Calculated properties

tin lead selenide (Sn5Pb3Se8) (space group Cm, monoclinic) by HSE06 (remark: doubtful: it includes the strain energy of another functional's geometry) => mixing energy relative to SnSe and PbSe in the Pnma structure 21.20 meV/atom
Ag1 Cs1 S3 Te1 (space group P2_1/c, monoclinic), Mg substituting for Ag, 1 in 4 by r²SCAN+rVV10 (remark: doubtful) => energy of substitution -1.80 eV
Ba1 Co1 O6 Sr1 V1 (space group F-43m, cubic) by r2SCAN => ΔH_f -2.56 eV/atom
TaW3S3Se5 (space group P1), Bi substituting for W (next to 1 S and 5 Se), 1 in 6 by r²SCAN+rVV10 => energy of substitution 5.12 eV
hafnium titanium germanide (Hf2Ti3Ge4) (space group P2_1/c, monoclinic) by r2SCAN => mean atomic volume 16.8 Å³ per atom
Sc-Co-Pd compound Sc5Co4Pd (space group P4/mmm, tetragonal), (101) face, 9.1 Å film by LDA => D(E) averaged from about 0.2 eV below to about 0.2 eV above E_F 0.843 states/eV per atom
Zr2AuC (space group Cmcm), (100) surface, 8.1 Å film by HSE06 => computed E_g 0.00 eV
GaAlS2Se (space group Cm), Cd substituting for Al, 1 in 6 by PBEsol (remark: doubtful) => M_tot per cell 0.445 μB, largest on-site spin moment 0.234 μB
Al2 As1 In4 N5 (space group Cm, monoclinic), Si substituting for Al (4-fold site), 1 in 6 by r²SCAN+SOC => D(E) averaged from about 0.4 eV below to about 0.4 eV above E_F 0.098 states/eV per atom
hexagonal Sb2Te (space group P-3m1, trigonal), I substituting for Te (6-fold site), 1 in 12 by rVV10 (remark: doubtful) => energy of substitution -0.20 eV
Li2CaMgCl6 (space group R3), Sc substituting for Ca, 1 in 4 by r2SCAN => M_tot per cell 1 μB, largest on-site spin moment 0.729 μB
magnesium copper fluoride (Mg2CuF8) (space group C2/m, monoclinic) by HSE06 => largest on-site spin moment 0.562 μB, median of the optical transition energies 3.273 eV
Fe3Pt4Ni2 (space group C2/m), (100) surface, 3.9 Å film by HSE06 (remark: doubtful: it includes the strain energy of another functional's geometry) => surface energy per unit area 1.82 J/m²
RhPdO2 (space group R-3m), (10-10) surface, 4.4 Å film by MS-PBEl => vacuum work function 5.62 eV
La-Au-Zn-Ga compound LaAu2ZnGa (space group I-4m2, tetragonal) by PBEsol => bulk modulus B_0 102 GPa
Zr-V-Rh compound ZrVRh6 (space group P4/mmm, tetragonal), neutral Rh-on-vanadium antisite defect, 32-atom cell by HSE06 => D(E) averaged from about 0.4 eV below to about 0.4 eV above E_F 0.609 states/eV per atom
Mg-W-Pd compound Mg2WPd9 (space group P4/mmm, tetragonal) by r2SCAN => cell parameter a 3.905 Å, c 11.88 Å, crystallographic density D_x 10.91 g/cc, average nearest-neighbour interatomic distance 2.730 Å, avg. distance from Mg to its 12 NNs 2.800 Å
La-Zn-Al compound LaZnAl (space group Pnma, orthorhombic), (100) face, 11.5 Å film by r2SCAN => surface energy per unit area 1.27 J/m²
Sc-Zn-Al compound Sc2Zn3Al (space group P6_3/mmc, hexagonal), (10-10) face, 4.5 Å film by MS-B86bl => D(E) averaged from about 0.2 eV below to about 0.2 eV above E_F 0.986 states/eV per atom
Mg-Hf-Rh-Ga compound MgHfRhGa (space group F-43m, cubic), In substituting for Ga, 1 in 8 by r²SCAN+SOC => energy of substitution 0.63 eV
rocksalt PuS, N substituting for S, 1 in 16 by LDA (remark: doubtful: it includes the strain energy of another functional's geometry) => energy of substitution 1.38 eV
Ge1 Rh2 Si1 Sr1 (space group Cmme, orthorhombic), Al substituting for Si, 1 in 6 by HSE06 => energy of substitution 0.15 eV
lead zirconium oxide (PbZrO3) (space group P2_1/c, monoclinic), (001) face, 11.3 Å film by HSE06 => VBM depth below vacuum 6.34 eV
alpha-MnMoO4, Al substituting for Mn (site 2 of 2), 25% Al by DD-r²SCANH (remark: not the ground state; doubtful) => computed maximum gap around the Fermi energy 1.763 eV